Calculated properties

According to RPBE//rev-vdW-DF2, HMe-amd* on Co/Si-terminated CoSi2(110) (HMe-amd: N,N'-dimethylacetamidine) (remark: the same calculation in rev-vdW-DF2 missed its lab check) has an adsorption energy, with more negative values meaning stronger binding of -0.50 eV and a reaction energy to form it from the gases CH4, NH3 and H2 of 4.83 eV. According to optB88-vdW//rev-vdW-DF2, F adatom on Si-terminated Mo3Si(110) at an F precoverage of 8.9 nm⁻² (A = 1.35 nm²) (remark: the same calculation in rev-vdW-DF2 missed its lab check on clean surfaces; the surface itself rearranges) has an adsorption energy, with more negative values meaning stronger binding of -4.89 eV and a shift in adsorption energy vs. the clean surface (positive if weaker) of 0.19 eV.